Computed values

At the DFT-PBEsol level, BaSrZr2O6 [Amm2] (+4.5% biaxial strain in the (001) plane) shows a V/N of 15 Å3/atom.